Calculated properties

crystal	system	functional	remark	result
dissociation of adsorbed Ru(C₂H₅)Cl₃ into adsorbed RuCl₃ and C₂H₅ on the Al-terminated RuAl(100) surface	-	r²SCAN+rVV10//rev-vdW-DF2	this method puts whole depositions too far uphill; a bond is so stretched that an adsorbate may be little more than its pieces	reaction energy for separately adsorbed reactants and products 0.76 eV
elementary step Mo(NH)(CO)<sub>2</sub>* → Mo(NH)(CO)* + CO* on the Mo/N termination of β-Mo<sub>2</sub>N(001)	-	r²SCAN+rVV10//rev-vdW-DF2	this method puts whole depositions too far uphill	reaction energy for separately adsorbed reactants and products 0.04 eV
bare Ru(0001)	reaction [CH3O3S]* + HfCl4 → Cl* + [CH3O3S]HfCl3* at a full inhibitor layer of methanesulfonic acid (bound by MeSO3H → CH3SO3* + ½ H2; 5.7 per nm²), less one molecule per cell,, 1.57 nm² cell, gas at 10 Pa	transition-state theory on optB88-vdW//r²SCAN+rVV10	not checked against measurements; from a constrained structure, not a true saddle; the top may be a constrained point on the way into the layer; with estimated vibrations	k<sub>B</sub> T² d ln k/dT for the reaction from the adsorbed state at 250 °C 1.19 eV; log10 of the surface reaction rate constant relative to the adsorbed state, k in s⁻¹, T = 250 °C 1.1; lg(k<sub>rev</sub>/s⁻¹), T = 250 °C -4.1; log10 of the one-way (forward) rate per site in s⁻¹ at 250 °C, with no reverse reaction 1.1
the gas-phase dissociative ionization e⁻ + TiCpH2 → TiCpH + H⁺ + 2 e⁻	-	r²SCAN-D4//ωB97X-D3(BJ)	not checked against measurements	thermochemical threshold E<sub>th</sub>(0 K) 16.05 eV
La in place of Zr paired with a vacancy of O at the 180° domain wall on (100) in polar orthorhombic (Pca21) ZrO2	with the tetragonal pattern reversed and the polar layers in register, charge +1, defect at (0, 0, 0) and (0.25, -0.25, -0.25) of the non-polar parent's cell, 3-fold O site, one defect per 51 Å² of wall	r²SCAN on r²SCAN+rVV10 geometries	not checked against measurements; uncorrected for its images' field, which can attract the wall	abs(ΔE) between the two domains 0.126 eV
porous OSG (SiCOH) network of composition Si<sub>27</sub>C<sub>18</sub>O<sub>45</sub>H<sub>54</sub> with three Si atoms for every two methyl groups	one Kr atom, static structure, most stable location in one simulation box, center-to-nearest-atom distance in undisturbed glass: 2.85 Å, shortest contact: Kr···H 3.07 Å	r²SCAN+rVV10	the glass is a bond-switching model	highest harmonic frequency of the guest (host atoms fixed) 40 cm-1; 2nd highest harmonic vibrational wavenumber of the guest in the rigid glass 30 cm-1; 3rd highest harmonic frequency of the guest (host atoms fixed) 20 cm-1
gas-phase dissociative electron attachment e⁻ + iPrOH → iPr + OH⁻	parent molecule: isopropanol	r²SCAN-D4//ωB97X-D3(BJ)	not checked against measurements	thermochemical threshold E<sub>th</sub>(0 K) 2.09 eV
a-TiO<sub>2</sub> (4.1 OH/nm²)	HfCl4 adsorbed on a full inhibitor layer of pyridine (bound by pyridine + H* → C5H6N*; 1.4 per nm²), less one molecule per cell,, slab cell with a surface area of 1.46 nm²	transition-state theory on rev-vdW-DF2//r²SCAN+rVV10	not checked against measurements; one patch of a glass that a learned potential made; with estimated vibrations	E<sub>a</sub>(molecular desorption, 250 °C) in the Arrhenius rate law 2.04 eV; log10[k<sub>des</sub>,mol (s⁻¹)] at 150 °C -6.2; log10[k<sub>des</sub>,mol (s⁻¹)] at 250 °C -1.5; log10[k<sub>des</sub>,mol (s⁻¹)] at 350 °C 1.6
bixbyite yttria	titanium dopant on an yttrium site, charge +1, on the Y site with 6 O at 2.28 Å, atom: Y with 6 O at 2.24 to 2.37 Å, 3.5 Å from the defect	HSE06 ΔSCF on r²SCAN geometries	such values missed their lab check, which had only other elements	ΔE<sub>B</sub>(Y 3d) relative to the same site in the perfect lattice 0.39 eV; Y 3d core-level shift with respect to the site-averaged pristine bulk value 0.36 eV
monolayer WSe<sub>2</sub> capped with amorphous HfO<sub>2</sub>	W atom (bonded to 5 Se at 2.49 to 2.54 Å and 1 W at 3.09 Å; 2.5 Å from the defect's centre; 3.1 Å into the monolayer WSe2 from the interface) at a Se vacancy (charge -1; spin moment 1 μB; 1.6 Å into the monolayer WSe2 from the interface) in a stack	r²SCAN ΔSCF on HSE06+D3(BJ) geometries	atoms' shifts narrowly missed their lab check; one small model of the interface; the mean of any spin-split line	core-level W 4f binding-energy shift (relative to the mean line inside the monolayer WSe2 without the defect) -0.62 eV
Co_2 cluster on α-cristobalite SiO<sub>2</sub>(101) with 4.9 Si-CH<sub>3</sub> groups per nm²	lowest-energy isomer identified, without surface reaction	r²SCAN+rVV10	this method missed its lab check; rests on an intact structure that is metastable against reacting with the surface	binding energy per atom relative to isolated adatoms (positive = bound) 0.93 eV; binding energy of one atom to the rest of the adsorbed cluster, relative to an isolated adatom (positive if bound) 1.87 eV; binding energy per atom relative to free atoms (positive = bound) 1.48 eV
SnCl<sub>2</sub>(OH)(g) dissociating to SnCl<sub>2</sub>(g) and OH(g)	-	CCSD(T)//ωB97X-D3(BJ)	not checked against measurements	D_0 1.84 eV